Calculated properties

formula	space group	case	method	electronic DOS in a window of about ±0.2 eV centered on the Fermi energy [states/eV per atom]
PtPdGe$_{2}$	Pmn2$_{1}$, orthorhombic	uniaxial strain ∥ [100]: +2%	LAK	0.260